Computed values

Ge2SiSe3 (P21/m, No. 11) was studied in r²SCAN with spin-orbit coupling, where its energy gap at the r²SCAN level with spin–orbit interaction equals 0.00 eV.
lead palladium oxide (Imma, No. 74) was studied in r²SCAN with spin-orbit coupling, where its energy gap at the r²SCAN level with spin–orbit interaction equals 0.00 eV.
Within r²SCAN with spin-orbit coupling, Ag2Hg2CdTe4 (I-42m) is found to have an energy gap at the r²SCAN level with spin–orbit interaction of 0.17 eV.
TlBiSe2 (Fd-3m) was studied in r²SCAN with spin-orbit coupling, where its energy gap at the r²SCAN level with spin–orbit interaction equals 0.00 eV.